Simulation summary

crystal; space group; case; method; remark; result
H loss from cyclo[CH2CH2CH2CH2CH2CH2]* to the surface, giving cyclo[CH2CH2CH2CH2CH2CH]* + H*, on Rh(211); -; -; harmonic transition-state theory on r2SCAN+rVV10//rev-vdW-DF2; "the same calculation in rev-vdW-DF2 missed its lab check on barriers; the slab's lower magnetic state isn't used"; "log10(k1/s⁻¹), forward step, T = 200 °C 9.1; log10(k1/s⁻¹), forward step, T = 300 °C 9.7; log10(k1/s⁻¹), forward step, T = 400 °C 10.2; log10 kb (s⁻¹ per site, unit coverages) at 300 °C 6.3; log₁₀ of the surface reaction probability per collision from the gas phase at 300 °C 0.0"
RhAl; Pm-3m; in shear on (112) along [-1-11], other stresses relaxed; DFT-r2SCAN; -; min. phonon freq. (28% shear strain, small-supercell q-points, excl. Γ acoustic modes, imaginary if < 0) 0.98 THz
gaseous GeCl3(OH); -; name: trichloro(hydroxy)germane; B2GP-PLYP-D3(BJ)//ωB97X-D3(BJ); not checked against measurements; "first vertical ionization energy 11.90 eV; AIE 11.21 eV; vertical electron affinity 0.22 eV; EA (adiabatic) 1.61 eV; first VDE of the corresponding monoanion 3.43 eV"
Pt(111) with 3.7×10¹⁴ F/cm² on its terrace; -; etch step *PtF4 + *F → PtF5(g) (the Pt is an adatom, and takes F from the terrace), lateral cell area of 1.07 nm²; RPBE//r2SCAN+rVV10; "not checked against measurements; other bonds change too"; ΔE to the adsorbed final state, prior to desorption 0.04 eV